At the ωB97M-V/C-PCM//B3LYP-D4 level, the aqueous cleavage of the Si-As bond of Si(OH)3-AsH2 (a cluster model of arsenic-doped silicon) by water (3 further explicit waters, in pure water, associative path) (remark: this method missed its lab check; in ωB97M-V/SMD it lies below a neighboring minimum, so is no barrier from that side) shows a ΔG of TS1 for Si-O bond formation at 25 °C with respect to the separate reactants of 56.9 kJ/mol and a G(TS3, 2 H transfers) − ΣG(isolated reactants) at 25 °C of 61.2 kJ/mol.

According to ωB97M-V/SMD//B3LYP-D4, the aqueous cleavage of the Si-O bond of Si(CH2Cl)(OH)2-OSiH3 (a cluster model of a low-k film or a silane's monolayer) by acid hydrolysis with H3O⁺ (3 further explicit waters, etchant at 1 mol/L, associative path) (remark: this method missed its lab check; in ωB97M-V/SMD it lies below a neighboring minimum, so is no barrier from that side; probably too high, as the hydronium must stay beside the bond) has a Gibbs free energy of the first transition state (Si-O bond formation and H transfer) relative to the separated reactants at 25 °C of 84.7 kJ/mol.

At the PBE0-D3(BJ)/SMD//B3LYP-D4 level, the aqueous cleavage of the Si-Si bond of SiF-Si under the dimer of a nine-atom cage cut from Si(100) and capped with H (a cluster model of silicon) by water (3 further explicit waters, in pure water, direct path with no adduct) (remark: this method missed its lab check; a structure keeps a stray imaginary mode; the vibrations don't confirm a saddle) shows a Gibbs energy of the first transition state relative to the separated reactants (Si-O forms, Si-Si breaks and 2 H transfers, 25 °C) of 98.4 kJ/mol.

At the LC-ωPBE-D3(BJ)/SMD//B3LYP-D4 level, wet-chemical oxidation of the Si-H bond in Si(OH)F2-H with an aqueous H2O2 solution (3 further explicit waters, etchant at 1 mol/L, multistep oxidation) (remark: this method missed its lab check; in ωB97M-V/SMD it lies below a neighboring minimum, so is no barrier from that side) shows a Gibbs free energy of the first transition state (Si-O bond formation and H transfer) relative to the separated reactants at 25 °C of 38.7 kJ/mol.

According to PBE0-D3(BJ)/SMD//B3LYP-D4, the aqueous SiF3-OSiH3 + F⁻ reaction (Si–O cleavage, SiO2 cluster model) (3 further explicit waters, etchant at 1 mol/L, associative path) (remark: this method missed its lab check; no saddle was found, so a constrained structure stands in for it; in ωB97M-V/SMD it lies below a neighboring minimum, so is no barrier from that side) has a ΔG of TS1 for Si-F bond formation at 25 °C with respect to the separate reactants of 30.9 kJ/mol.

According to ωB97M-V/SMD//B3LYP-D4, Ge–H bond scission by OH⁻(aq) in the GeH(GeH3)2-H cluster model of germanium (6 further explicit waters, etchant at 1 mol/L, direct path with no adduct) (remark: this method missed its lab check; no saddle was found, so a constrained structure stands in for it) has a free energy of TS1 (forming Ge-O, breaking Ge-H) relative to isolated reactants at 25 °C of 116.5 kJ/mol.

At the PBE0-D3(BJ)/SMD//B3LYP-D4 level, the aqueous cleavage of the Si-P bond of SiH2(OH)-PH2 (a cluster model of phosphorus-doped silicon) by HF2⁻ (3 further explicit waters, etchant at 1 mol/L, associative path) (remark: this method missed its lab check; no saddle was found, so a constrained structure stands in for it) shows a ΔG of TS1 for Si-F bond formation at 25 °C with respect to the separate reactants of 47.5 kJ/mol.

According to r²SCAN-D4/SMD//B3LYP-D4, phosphorus–oxygen bond rupture in a cluster model of P2O5–SiO2 glass, PO(OH)2-OSi(OH)3, through acid hydrolysis with the H3O⁺ ion in aqueous media (3 further explicit waters, etchant at 1 mol/L, associative path) (remark: this method missed its lab check; in ωB97M-V/SMD it lies below a neighboring minimum, so is no barrier from that side; probably too high, as the hydronium must stay beside the bond) has a Gibbs free energy of the first transition state (P-O bond formation and H transfer) relative to the separated reactants at 25 °C of 98.7 kJ/mol.

According to LC-ωPBE-D3(BJ)/SMD//B3LYP-D4, the splitting of the Ge–Ge bond of the SiGe model cluster Ge(SiH3)2(OH)-GeH3 on reaction with the F⁻ anion under aqueous conditions (3 further explicit waters, etchant at 1 mol/L, direct path with no adduct) (remark: this method missed its lab check; no saddle was found, so a constrained structure stands in for it) has a relative Gibbs free energy of TS1 (Ge-F bond making, Ge-Ge bond breaking, 25 °C, separated reactants = 0) of 145.3 kJ/mol.

According to PBE0-D3(BJ)/SMD//B3LYP-D4, Si–O bond cleavage in SiF3-OSi(OH)3 (a cluster model of SiO2) by OH⁻ in aqueous solution (3 further explicit waters, etchant at 1 mol/L, associative path) (remark: this method missed its lab check; the vibrations don't confirm a saddle) has a Gibbs free energy of the first transition state (Si-O bond formation and H transfer) relative to the separated reactants at 25 °C of -16.2 kJ/mol.

At the LC-ωPBE-D3(BJ)/SMD//B3LYP-D4 level, the aqueous cleavage of the Si-Si bond of SiHF-Si on an edge of a ten-atom cage cut from silicon and capped with H, as on a (100) face (a cluster model of silicon) by F⁻ (3 further explicit waters, etchant at 1 mol/L, associative path) (remark: this method missed its lab check; no saddle was found, so a constrained structure stands in for it; in ωB97M-V/SMD it lies below a neighboring minimum, so is no barrier from that side) shows a ΔG of TS1 for Si-F bond formation at 25 °C with respect to the separate reactants of 34.4 kJ/mol.

According to ωB97M-V/C-PCM//B3LYP-D4, the wet-etch step in which aqueous F⁻ together with NH4⁺ breaks the Si-O bond of SiF3-OSiH3 (cluster model for SiO2) (3 further explicit waters, etchant at 1 mol/L, its parts already together, associative path) (remark: this method missed its lab check; no saddle was found, so a constrained structure stands in for it; in ωB97M-V/SMD it lies below a neighboring minimum, so is no barrier from that side) has a ΔG of TS1 for Si-F bond formation at 25 °C with respect to the separate reactants of 30.5 kJ/mol.

According to PBE0-D3(BJ)/SMD//B3LYP-D4, the aqueous cleavage of the Al-O bond of Al(OH)2(H2O)-OAl(OH)2(H2O) (a cluster model of Al2O3) by HO2⁻ (keeping its O-O bond) (3 further explicit waters, etchant at 1 mol/L, a path on which the metal first binds the new group) (remark: this method missed its lab check; in ωB97M-V/SMD it lies below a neighboring minimum, so is no barrier from that side; includes the metal's uptake of water; the metal may hold too few waters; forms with a further bridge, which can be much lower, were left out) has a ΔG of TS1 for Al-O bond formation at 25 °C with respect to the separate reactants of -20.4 kJ/mol and a ΔG(TS2, 2 H transfers) vs. separated reactants at 25 °C of -30.7 kJ/mol.

According to PBE0-D3(BJ)/SMD//B3LYP-D4, hydrolytic cleavage of the silicon–germanium bond of the SiGe model compound SiH2(OH)-Ge(SiH3)3 by H2O in an aqueous medium (3 further explicit waters, in pure water, associative path) (remark: this method missed its lab check; the vibrations don't confirm a saddle) has a ΔG of TS1 for Si-O bond formation at 25 °C with respect to the separate reactants of 50.0 kJ/mol.

According to LC-ωPBE-D3(BJ)/SMD//B3LYP-D4, the aqueous cleavage of the Si-N bond of SiH-NH at a corner of the cage Si4(NH)6, whose other corners bear H (a cluster model of silicon nitride) by acid hydrolysis with H3O⁺ (3 further explicit waters, etchant at 1 mol/L, associative path) (remark: this method missed its lab check; no saddle was found, so a constrained structure stands in for it) has a ΔG of TS1 for Si-O bond formation at 25 °C with respect to the separate reactants of -9.1 kJ/mol.

According to ωB97M-V/C-PCM//B3LYP-D4, hydrolytic cleavage of the silicon–oxygen bond of the SiO2 model compound Si(OH)3-OSiH3 by H2O in an aqueous medium (3 further explicit waters, in pure water, associative path) (remark: this method missed its lab check; in ωB97M-V/SMD it lies below a neighboring minimum, so is no barrier from that side) has a ΔG of TS1 for Si-O bond formation at 25 °C with respect to the separate reactants of 57.1 kJ/mol, a ΔG(TS2, 2 H transfers) vs. separated reactants at 25 °C of 89.7 kJ/mol and a G_rel of the 3rd TS (H transfer, T = 25 °C, zero at separated reactants) of 82.2 kJ/mol.